Computed values

Crystal & System & Method & Remark & Result \\
\hline
the reaction HI* → H* + I* on Ni/Si-terminated NiSi(010) (axes b < a < c) & - & optB88-vdW//rev-vdW-DF2 & not checked against measurements & reaction energy E$_{rxn}$, non-interacting separate adsorbates -1.59 eV \\
breakdown of Ru(CO)$_{2}$* into Ru(CO)* and CO* on an Ru(0001) surface carrying a preadsorbed N layer of 3.9 atoms per nm² & simulation cell of 1.02 nm² in the surface plane & r2SCAN+rVV10//rev-vdW-DF2 & this method puts whole depositions too far uphill; the search may have missed a lower arrangement of the layer & reaction energy E$_{rxn}$, non-interacting separate adsorbates 0.23 eV \\
the reaction AlH3(N(CH3)3)* → AlH2(N(CH3)3)* + H* on Al/Co-terminated CoAl(110) & - & r2SCAN+rVV10//rev-vdW-DF2 & this method puts whole depositions too far uphill; the slab's lower magnetic state isn't used & reaction energy E$_{rxn}$, non-interacting separate adsorbates -0.28 eV \\
Rh(C$_{2}$H$_{4}$)F$_{5}$* fragmentation step giving RhF$_{5}$* + C$_{2}$H$_{4}$* on an Rh(111) slab & - & RPBE//rev-vdW-DF2 & this method puts whole depositions too far uphill & reaction energy E$_{rxn}$, non-interacting separate adsorbates 0.09 eV \\
amorphous SiO2 with 4.1 OH per nm² & reaction O-H* + HfCp(NMe2)3 → O-Hf(C5H5)(NMe2)2* + HNMe2 (HfCp(NMe2)3 = (cyclopentadienyl)tris(dimethylamido)hafnium) at a full inhibitor layer of butanoic acid (bound by nPrCOOH + OH* → C4H7O2* + H2O; 3.4 per nm²), 1.45 nm² cell & rev-vdW-DF2//r2SCAN+rVV10 & not checked against measurements; one patch of a glass that a learned potential made; the separated products may be too high; the slab has a lower form & reaction energy from the separated reactants to the separated products 0.21 eV \\
bare C54-TiSi$_{2}$(001) slab & reaction HfCl4 → HfCl3* + Cl* at a full inhibitor layer of 3-hexyne (bound by hexyne → C6H9* + H*; 2.6 per nm²), lateral cell area: 1.57 nm² & r2SCAN+rVV10 & not checked against measurements; other bonds change too; the slab has a lower form & ΔE, separated reactants → adsorbed products 0.61 eV \\
surface reaction CH$_{3}$CH_ads → CH$_{3}$C_ads + H_ads on single-crystal Ir(211) & - & rev-vdW-DF2 & not checked against measurements & reaction energy E$_{rxn}$, non-interacting separate adsorbates -0.57 eV \\
bare W(110) & reaction Ru(tmm)(CO)3 → Ru(tmm)(CO)3* (between the inhibitors; Ru(tmm)(CO)3 = tricarbonyl(trimethylenemethane)ruthenium) at a full inhibitor layer of butanal (bound by butanal → C4H7O* + ½ H2; 4.0 per nm²), less one molecule per cell,, 1.48 nm² cell & optB88-vdW//r2SCAN+rVV10 & not checked against measurements; the inhibitors move aside, over an unknown barrier & ΔE, separated reactants → adsorbed products -1.95 eV \\